compound  system  theory  remark  isotropic hyperfine interaction with the indium-115 nucleus [MHz]  principal value of A(¹¹⁵In) with the smallest magnitude [MHz]  ¹¹⁵In hyperfine coupling tensor principal component (intermediate in magnitude) [MHz]  ¹¹⁵In hyperfine interaction along the principal axis of strongest coupling [MHz]
amorphous phase of InGaZnO₄ (270 K/ps quench)  In atom (neighbours O at 2.02, 2.10, 2.13, 2.14 and 2.40 Å; nearest metal Zn at 2.90 Å; 2.48 Å from the defect) at an O vacancy (charge +1; the missing O was bonded to 2 In and 1 Zn; nearest metals Zn at 1.9 Å, In at 2.2 Å, In at 2.5 Å, Zn at 2.8 Å and Zn at 3.1 Å)  LAK on r2SCAN geometries  not checked against measurements; a learned potential made the glass; the isotropic part lacks core polarization; this form is never the stable one in HSE06  32.7  31.2  32.5  34.4